Computed values

| Compound | Case | Method | Remark | Result |
|---|---|---|---|---|
| SiN_ads → N_ads + Si_ads on Al3Ti(110), Al-terminated | - | harmonic transition-state theory on rev-vdW-DF2 | this method missed its lab check on barriers | log10 of the forward rate constant in s⁻¹ (200 °C) 7.4; log10 of the forward rate constant in s⁻¹ (300 °C) 8.3; log10 of the forward rate constant in s⁻¹ (400 °C) 9.0; log10 of the backward rate constant in s⁻¹ (300 °C, per site at unit coverages) 8.5 |
| the reaction Ru(cymene)(tmm)* + O* → Ru(cymene)* + CH2C(CH2)CH2O* on Ru(0001) | cymene: p-cymene, tmm: trimethylenemethane | harmonic transition-state theory on RPBE//rev-vdW-DF2 | the path may rise further; only an estimate, as no saddle converged | log10 of the forward rate constant in s⁻¹ (200 °C, per site at unit coverages) 13.0; log10 of the forward rate constant in s⁻¹ (300 °C, per site at unit coverages) 13.1; log10 of the forward rate constant in s⁻¹ (400 °C, per site at unit coverages) 13.1; log10 of the backward rate constant in s⁻¹ (300 °C, per site at unit coverages) -4.0 |
| Al(CH3)3(ads) → Al(CH3)2(ads) + CH3(ads) on RuAl(100) (Al termination, Ru precoverage 22.3 nm⁻²) | 1.07 nm² cell | harmonic transition-state theory on rev-vdW-DF2 | this method missed its lab check on clean surfaces' barriers; the program warned about an electronic state; an adsorbed state may be short-lived; it may split as it lands; the layer is metastable; no saddle was found on the path; may be too fast, as any rise to the separated fragments isn't counted | log10 of the forward rate constant in s⁻¹ (200 °C) 12.7; log10 of the forward rate constant in s⁻¹ (300 °C) 13.0; log10 of the forward rate constant in s⁻¹ (400 °C) 13.1 |
| TiNI3* → TiI3* + N* on TiN(100) (N/Ti-terminated) | - | harmonic transition-state theory on rev-vdW-DF2 | this method missed its lab check on barriers | log10 of the forward rate constant in s⁻¹ (200 °C) -18.0; log10 of the forward rate constant in s⁻¹ (300 °C) -12.5; log10 of the forward rate constant in s⁻¹ (400 °C) -8.6; log10 of the backward rate constant in s⁻¹ (300 °C, per site at unit coverages) 8.7 |
| bond scission of adsorbed AlF3 that gives AlF2* and F* on molybdenum (111) | - | harmonic transition-state theory on RPBE//rev-vdW-DF2 | - | log10 of the forward rate constant in s⁻¹ (200 °C) 4.9; log10 of the forward rate constant in s⁻¹ (300 °C) 6.3; log10 of the forward rate constant in s⁻¹ (400 °C) 7.3; log10 of the backward rate constant in s⁻¹ (300 °C, per site at unit coverages) 9.4; log10 of the reaction probability per collision from the gas (300 °C) 0.0 |
| elementary step cyclo[CH2CH2CH2CH2CH2CH2CH2CH2]* ⟶ cyclo[CH2CH2CH2CH2CH2CH2CH2CH]* + H* on the Al-terminated (001) facet of θ-phase CuAl2 | - | harmonic transition-state theory on rev-vdW-DF2 | this method missed its lab check on barriers | log10 of the forward rate constant in s⁻¹ (200 °C) -1.0; log10 of the forward rate constant in s⁻¹ (300 °C) 1.3; log10 of the forward rate constant in s⁻¹ (400 °C) 3.0; log10 of the backward rate constant in s⁻¹ (300 °C, per site at unit coverages) 3.9; log10 of the reaction probability per collision from the gas (300 °C) -10.5 |
| elementary step CNH* → NH* + C* on the Si-terminated (111) surface of C54-TiSi2 | - | harmonic transition-state theory on optB88-vdW//rev-vdW-DF2 | the same calculation in rev-vdW-DF2 missed its lab check on barriers; the surface itself rearranges | log10 of the forward rate constant in s⁻¹ (200 °C) 7.7; log10 of the forward rate constant in s⁻¹ (300 °C) 8.7; log10 of the forward rate constant in s⁻¹ (400 °C) 9.4; log10 of the backward rate constant in s⁻¹ (300 °C, per site at unit coverages) -1.3 |
| reaction Mo((CH3)3CN)2(N(CH3)2)(NH2)* → Mo((CH3)3CN)2(HN(CH3)2)(NH)* on Mo/N-terminated β-Mo2N(001) | - | harmonic transition-state theory on rev-vdW-DF2 | this method missed its lab check on barriers | log10 of the forward rate constant in s⁻¹ (200 °C) -5.9; log10 of the forward rate constant in s⁻¹ (300 °C) -2.4; log10 of the forward rate constant in s⁻¹ (400 °C) 0.1; log10 of the backward rate constant in s⁻¹ (300 °C) 10.1 |
| breakdown of Ir(C2H4)F5 already adsorbed on iridium (111) into IrF5* and C2H4* | - | harmonic transition-state theory on rev-vdW-DF2 | this method missed its lab check on barriers; only an estimate, as no saddle converged | log10 of the forward rate constant in s⁻¹ (200 °C) -5.6; log10 of the forward rate constant in s⁻¹ (300 °C) -1.9; log10 of the forward rate constant in s⁻¹ (400 °C) 0.7; log10 of the backward rate constant in s⁻¹ (300 °C, per site at unit coverages) -4.8 |
| the reaction Ta(NH2)F* → Ta(NH)F* + H* on N-terminated ε-TaN(10-11) | - | harmonic transition-state theory on RPBE//rev-vdW-DF2 | - | log10 of the forward rate constant in s⁻¹ (200 °C) 4.8; log10 of the forward rate constant in s⁻¹ (300 °C) 6.3; log10 of the forward rate constant in s⁻¹ (400 °C) 7.3; log10 of the backward rate constant in s⁻¹ (300 °C, per site at unit coverages) -2.6 |
| bond scission of adsorbed CH2C(N)CHO that gives CH2C(N)CO* and H* on copper (111) | - | harmonic transition-state theory on RPBE//rev-vdW-DF2 | - | log10 of the forward rate constant in s⁻¹ (200 °C) -0.7; log10 of the forward rate constant in s⁻¹ (300 °C) 1.7; log10 of the forward rate constant in s⁻¹ (400 °C) 3.5; log10 of the backward rate constant in s⁻¹ (300 °C, per site at unit coverages) 7.7 |
| the reaction SiH3Cl* → SiH3* + Cl* on Si-terminated TiSi(210) (axes b < c < a) | - | harmonic transition-state theory on rev-vdW-DF2 | this method missed its lab check on barriers | log10 of the forward rate constant in s⁻¹ (200 °C) 12.3; log10 of the forward rate constant in s⁻¹ (300 °C) 12.4; log10 of the forward rate constant in s⁻¹ (400 °C) 12.4; log10 of the backward rate constant in s⁻¹ (300 °C, per site at unit coverages) 9.9; log10 of the reaction probability per collision from the gas (300 °C) 0.0 |
| the reaction Al(CH3)F* → AlF* + CH3* on Rh(111) | - | harmonic transition-state theory on optB88-vdW//rev-vdW-DF2 | the same calculation in rev-vdW-DF2 missed its lab check on barriers | log10 of the forward rate constant in s⁻¹ (200 °C) 12.1; log10 of the forward rate constant in s⁻¹ (300 °C) 12.1; log10 of the forward rate constant in s⁻¹ (400 °C) 12.2; log10 of the backward rate constant in s⁻¹ (300 °C, per site at unit coverages) 11.2 |
| the reaction CH3NC(CH3)NC* → CH3CNCH3* + CN* on Al/Ni-terminated NiAl(110) | - | harmonic transition-state theory on rev-vdW-DF2 | this method missed its lab check on barriers | log10 of the forward rate constant in s⁻¹ (200 °C) 5.1; log10 of the forward rate constant in s⁻¹ (300 °C) 6.4; log10 of the forward rate constant in s⁻¹ (400 °C) 7.3; log10 of the backward rate constant in s⁻¹ (300 °C, per site at unit coverages) 6.8 |
| CH3CH2CH2CH3* ⟶ CH3CH2CH2CH2* + H* dissociation on the mixed Ru/Si-terminated (110) facet of RuSi (CsCl type) | - | harmonic transition-state theory on optB88-vdW//rev-vdW-DF2 | the same calculation in rev-vdW-DF2 missed its lab check on barriers | log10 of the forward rate constant in s⁻¹ (200 °C) 1.0; log10 of the forward rate constant in s⁻¹ (300 °C) 2.9; log10 of the forward rate constant in s⁻¹ (400 °C) 4.2; log10 of the backward rate constant in s⁻¹ (300 °C, per site at unit coverages) 7.8; log10 of the reaction probability per collision from the gas (300 °C) -8.5 |
| MoOI2(a) → MoI2(a) + O(a) on the Si-terminated (112) face of the tetragonal polymorph of MoSi2 | - | harmonic transition-state theory on optB88-vdW//rev-vdW-DF2 | the same calculation in rev-vdW-DF2 missed its lab check on barriers | log10 of the forward rate constant in s⁻¹ (200 °C) 9.4; log10 of the forward rate constant in s⁻¹ (300 °C) 10.0; log10 of the forward rate constant in s⁻¹ (400 °C) 10.4; log10 of the backward rate constant in s⁻¹ (300 °C, per site at unit coverages) 4.8 |
| surface step CH2CH* + O* → CH2C* + OH* on the (0001) face of cobalt | - | harmonic transition-state theory on RPBE//rev-vdW-DF2 | - | log10 of the forward rate constant in s⁻¹ (200 °C, per site at unit coverages) 3.3; log10 of the forward rate constant in s⁻¹ (300 °C, per site at unit coverages) 5.0; log10 of the forward rate constant in s⁻¹ (400 °C, per site at unit coverages) 6.3; log10 of the backward rate constant in s⁻¹ (300 °C, per site at unit coverages) 4.6 |
| reaction Sc(MeCp)* + H* → Sc* + MeCpH* on Al/Sc-terminated Al3Sc(111) | MeCpH: 1-methylcyclopentadiene | harmonic transition-state theory on r2SCAN+rVV10//rev-vdW-DF2 | the same calculation in rev-vdW-DF2 missed its lab check on barriers; only an estimate, as no saddle converged | log10 of the forward rate constant in s⁻¹ (200 °C, per site at unit coverages) -20.4; log10 of the forward rate constant in s⁻¹ (300 °C, per site at unit coverages) -14.8; log10 of the forward rate constant in s⁻¹ (400 °C, per site at unit coverages) -10.9; log10 of the backward rate constant in s⁻¹ (300 °C, per site at unit coverages) 7.0 |
| reaction cyclo[C(CH3)CH2CH2CHCH]* → MeCpH* + H* on Sc/Si-terminated ScSi(010) (axes c < a < b) | MeCpH: 1-methylcyclopentadiene | harmonic transition-state theory on optB88-vdW//rev-vdW-DF2 | the same calculation in rev-vdW-DF2 missed its lab check on barriers; the program warned about an electronic state; the barrier may be too low, as DFT didn't follow the whole path | log10 of the forward rate constant in s⁻¹ (200 °C) 5.4; log10 of the forward rate constant in s⁻¹ (300 °C) 6.6; log10 of the forward rate constant in s⁻¹ (400 °C) 7.5 |
| reaction C2H4* → CH2CH* + H* on Si-terminated ZrSi2(021) (axes c < a < b) | - | harmonic transition-state theory on r2SCAN+rVV10//rev-vdW-DF2 | the same calculation in rev-vdW-DF2 missed its lab check on barriers; the barrier may be too low, as DFT didn't follow the whole path | log10 of the forward rate constant in s⁻¹ (200 °C) 4.1; log10 of the forward rate constant in s⁻¹ (300 °C) 5.6; log10 of the forward rate constant in s⁻¹ (400 °C) 6.7; log10 of the backward rate constant in s⁻¹ (300 °C, per site at unit coverages) 1.9; log10 of the reaction probability per collision from the gas (300 °C) 0.0 |
| decomposition of adsorbed SiCl2OC(CH3)(CHC(CH3)(O)) to adsorbed SiClOC(CH3)(CHC(CH3)(O)) and an adsorbed chlorine atom on the silicon-terminated (011) surface of IrSi (indexed with b < a < c) | - | harmonic transition-state theory on optB88-vdW//rev-vdW-DF2 | the same calculation in rev-vdW-DF2 missed its lab check on barriers | log10 of the forward rate constant in s⁻¹ (200 °C) 11.0; log10 of the forward rate constant in s⁻¹ (300 °C) 11.3; log10 of the forward rate constant in s⁻¹ (400 °C) 11.5; log10 of the backward rate constant in s⁻¹ (300 °C, per site at unit coverages) 2.7 |
| reaction Pt(MeCp)(CH3)2* → Pt(CH3)2* + (MeCp)* on Pt(111) | - | harmonic transition-state theory on rev-vdW-DF2 | this method missed its lab check on barriers | log10 of the forward rate constant in s⁻¹ (200 °C) 10.3; log10 of the forward rate constant in s⁻¹ (300 °C) 10.9; log10 of the forward rate constant in s⁻¹ (400 °C) 11.3; log10 of the backward rate constant in s⁻¹ (300 °C, per site at unit coverages) 6.1 |
| reaction Ir(C2H4)2(Cp)* → Ir(C2H4)2* + (Cp)* on Al/Ir-terminated IrAl(110) | - | harmonic transition-state theory on rev-vdW-DF2 | this method missed its lab check on barriers; the path may rise further; a lower path, on which other bonds change too, may exist; only an estimate, as no saddle converged | log10 of the forward rate constant in s⁻¹ (200 °C) -2.9; log10 of the forward rate constant in s⁻¹ (300 °C) -0.3; log10 of the forward rate constant in s⁻¹ (400 °C) 1.5; log10 of the backward rate constant in s⁻¹ (300 °C, per site at unit coverages) -17.4; log10 of the reaction probability per collision from the gas (300 °C) -12.5 |
| the reaction acac* → CH3C(O)CHC(CH2)O* + H* on Si-terminated CoSi2(111) | acac: acetylacetonate | harmonic transition-state theory on RPBE//rev-vdW-DF2 | - | log10 of the forward rate constant in s⁻¹ (200 °C) 4.7; log10 of the forward rate constant in s⁻¹ (300 °C) 5.9; log10 of the forward rate constant in s⁻¹ (400 °C) 6.8; log10 of the backward rate constant in s⁻¹ (300 °C, per site at unit coverages) 5.7 |
| surface reaction between Zn(C2H5)2F* and WF5* giving W(C2H5)F5* and Zn(C2H5)F* on tungsten (110) | - | harmonic transition-state theory on rev-vdW-DF2 | this method missed its lab check on barriers; an adsorbate has partly split; a reactant or product has no intact minimum; further bonds break past the saddle | log10 of the forward rate constant in s⁻¹ (200 °C, per site at unit coverages) 1.2; log10 of the forward rate constant in s⁻¹ (300 °C, per site at unit coverages) 3.2; log10 of the forward rate constant in s⁻¹ (400 °C, per site at unit coverages) 4.6 |
| reaction Pt(CH3)2(cod)* → Pt(CH3)2* + cod* on Si-terminated PtSi(011) (axes b < a < c) | cod: 1,5-cyclooctadiene | harmonic transition-state theory on optB88-vdW//rev-vdW-DF2 | the same calculation in rev-vdW-DF2 missed its lab check on barriers; it probably has a faster way to split; DFT didn't follow the whole path; the saddle is mainly another motion than the bond's breaking | log10 of the forward rate constant in s⁻¹ (200 °C) 3.4; log10 of the forward rate constant in s⁻¹ (300 °C) 5.4; log10 of the forward rate constant in s⁻¹ (400 °C) 6.7; log10 of the reaction probability per collision from the gas (300 °C) 0.0 |
| reaction H2* → 2 H* on Ni/Si-terminated NiSi(111) precovered with 10.4 Si per nm² | 1.16 nm² cell | harmonic transition-state theory on RPBE//rev-vdW-DF2 | - | log10 of the forward rate constant in s⁻¹ (200 °C) 6.0; log10 of the forward rate constant in s⁻¹ (300 °C) 6.7; log10 of the forward rate constant in s⁻¹ (400 °C) 7.1; log10 of the backward rate constant in s⁻¹ (300 °C, per site at unit coverages) -0.5; log10 of the reaction probability per collision from the gas (300 °C) -5.8 |
| reaction Ta((CH3)3CN)(N(CH3)2)2* → Ta(N(CH3)2)2* + (CH3)3CN* on Al-terminated Al3Ta(110) | - | harmonic transition-state theory on rev-vdW-DF2 | this method missed its lab check on barriers; the saddle has no imaginary mode on a rigid slab | log10 of the forward rate constant in s⁻¹ (200 °C) -1.1; log10 of the forward rate constant in s⁻¹ (300 °C) 1.2; log10 of the forward rate constant in s⁻¹ (400 °C) 2.8; log10 of the backward rate constant in s⁻¹ (300 °C, per site at unit coverages) 3.4 |
| COH* → CO* + H* step on the Si-terminated RhSi(011) slab (MnP prototype, axes b < a < c) | - | harmonic transition-state theory on rev-vdW-DF2 | this method missed its lab check on barriers | log10 of the forward rate constant in s⁻¹ (200 °C) 11.1; log10 of the forward rate constant in s⁻¹ (300 °C) 11.4; log10 of the forward rate constant in s⁻¹ (400 °C) 11.6; log10 of the backward rate constant in s⁻¹ (300 °C, per site at unit coverages) -2.1 |